formula  space group  case  theory  density of states within about 0.2 eV of the Fermi level [states/eV per atom]
ScNi2Zn  P4/mmm  -  TM  0.428
(110)-oriented Ag₂SbTe₂Se surface  Cmc2₁  film 12.4 angstroms in thickness  r2SCAN+rVV10  0.449